{"compound": "Zn(OH)(H₂O)₂–SH + H₃O⁺(aq) (Zn–S acid hydrolysis, ZnS cluster model)", "system": "3 further explicit waters, etchant at 1 mol/L, hydrolysis", "method": "PBE0-D3(BJ)/SMD//B3LYP-D4", "remark": "this method missed its lab check; the change with temperature is unreliable; the metal has fewer neighbors than in many solids, so may react far more easily than its film; the metal may hold too few waters; ωB97M-V's barriers on metals are below measured ones", "base-10 logarithm of the per-bond Eyring rate in s⁻¹ at 80 °C and an etchant concentration of 1 mol L⁻¹": 3.2, "base-10 logarithm of the per-bond Eyring rate in s⁻¹ at 160 °C and an etchant concentration of 1 mol L⁻¹": 5.0}